DFT results

[DFT-r2SCAN] Ca₂TiO₄ (Fddd, no. 70): electron density of states mass = 0.70 m_e, effective density of conduction states at 300 K = 1.5e+19 per cm³, distance to the next conduction band = 0.91 eV, hole mass = 3.3 m_e, hole density of states mass = 5.2 m_e, effective density of valence states at 300 K = 2.9e+20 per cm³
[r2SCAN+rVV10] Cs₂MgTiS₄ (Fddd, no. 70): electron density of states mass = 2.8 m_e, effective density of conduction states at 300 K = 1.2e+20 per cm³, distance to the next conduction band = 0.00 eV, hole mass = 2.3 m_e, hole density of states mass = 3.6 m_e, effective density of valence states at 300 K = 1.7e+20 per cm³
[r2SCAN+rVV10] KSnBi (P6₃mc, no. 186): electron density of states mass = 0.18 m_e, effective density of conduction states at 300 K = 1.9e+18 per cm³, distance to the next conduction band = 0.47 eV, hole mass = 0.21 m_e, hole density of states mass = 0.69 m_e, effective density of valence states at 300 K = 1.5e+19 per cm³
[DFT-r2SCAN] MgPo(BO₃)₂ (R3̄, no. 148): electron density of states mass = 4.3 m_e, effective density of conduction states at 300 K = 2.2e+20 per cm³, distance to the next conduction band = 0.20 eV, hole mass = 2.5 m_e, hole density of states mass = 12 m_e, effective density of valence states at 300 K = 9.8e+20 per cm³
[DFT-r2SCAN] Ta₂O₅ (C2/m, no. 12): electron density of states mass = 0.74 m_e, effective density of conduction states at 300 K = 1.6e+19 per cm³, distance to the next conduction band = 0.30 eV, hole mass = 2.4 m_e, hole density of states mass = 4.6 m_e, effective density of valence states at 300 K = 2.5e+20 per cm³
[r2SCAN+U] h-FeScO₃: electron density of states mass = 19 m_e, effective density of conduction states at 300 K = 2.1e+21 per cm³, distance to the next conduction band of its spin = 0.00 eV, hole mass = 3.0 m_e, hole density of states mass = 8.8 m_e, effective density of valence states at 300 K = 6.6e+20 per cm³
[r2SCAN+rVV10] Sr₂Mg₂Bi₃ (C2/m, no. 12): electron density of states mass = 0.30 m_e, effective density of conduction states at 300 K = 4.1e+18 per cm³, distance to the next conduction band = 0.68 eV, hole mass = 0.37 m_e, hole density of states mass = 0.89 m_e, effective density of valence states at 300 K = 2.1e+19 per cm³
[r2SCAN+rVV10] Zn(BF₄)₂ (C2/c, no. 15): electron density of states mass = 0.85 m_e, effective density of conduction states at 300 K = 2e+19 per cm³, distance to the next conduction band = 1.44 eV, hole mass = 9.4 m_e, hole density of states mass = 8.5 m_e, effective density of valence states at 300 K = 6.2e+20 per cm³